Calculated properties

| Formula | Symmetry | Case | observed | Functional | Remark | Result |
|---|---|---|---|---|---|---|
| K<sub>2</sub>BaTa<sub>2</sub>O<sub>7</sub> | I4/mmm | - | - | DFT-r2SCAN | - | effective mass of electrons 0.46 m_e |
| Gd<sub>2</sub>S<sub>2</sub>Te | P-3m1 | - | - | PET-OMat-S (machine-learned potential) | - | volume 27 Å^3/atom |
| Cu<sub>4</sub>ZnAl | C2/m | - | - | DFT-PBEsol | - | formation enthalpy -0.1 eV/atom |
| Pt3Ir2PdNi6 | Pmm2 | - | - | PET-OMat-S (machine-learned potential) | - | isotropic shear modulus μ (Hill approximation) 93.14 GPa; E<sub>VRH</sub> 244.4 GPa; ν<sub>VRH</sub> 0.312; longitudinal sound speed in the polycrystalline material 4.759 km/s; polycrystalline transverse sound velocity 2.487 km/s; Debye temperature from elastic constants 351.2 K |
| UAsSe | P4/nmm | - | ordered moment 1.5 μB (ZrSiS type, for U) | PBEsol+SOC | - | density of electronic states g(E) within roughly 0.2 eV on either side of the Fermi level 1.475 states/eV per atom; maximum atom-resolved spin moment 1.642 μB; magnitude of the largest atomic orbital magnetic moment 2.176 μB |
| ReNi<sub>4</sub> | I4/m | - | - | DFT-HSE06 | - | volume 11 Å^3/atom |
| manganese germanium nitride (MnGeN<sub>2</sub>) | P6<sub>3</sub>/mmc | - | - | rMS-RPBEl | - | magnetization M 0.7 μB per atom |
| zirconium monogermanide (ZrGe) | Pnma | under an applied pressure of 2 GPa | - | DFT-r2SCAN | - | unit-cell parameter a 7.062 Å; length of lattice vector b 3.894 Å; cell parameter along the c axis 5.387 Å; ρ 7.347 g/cm3; average distance from each atom to its closest neighbor 2.683 Å; smallest first-neighbour distance of germanium 2.631 Å |
| VZnBi | I4/mmm | - | - | DFT-r2SCAN | - | formation enthalpy 0.1 eV/atom |
| hexagonal La2O3 | P-3m1 | - | - | DFT-r2SCAN | - | effective mass of electrons 1.34 m_e |
| Ti<sub>4</sub>CoNiAl<sub>5</sub> | Pm | (010) in-plane biaxial strain of -3%, no out-of-plane cell relaxation | - | HISS | - | density of electronic states g(E) within roughly 0.4 eV on either side of the Fermi level 0.315 states/eV per atom; strain energy E<sub>s</sub> 30.79 meV atom⁻¹; mean biaxial stress (tension positive) -11.78 GPa |
| Co<sub>2</sub>AgPd | P2<sub>1</sub>/m | - | - | EAM (force field) | without LO-TO splitting | highest optical phonon frequency at Γ 269 cm⁻¹ |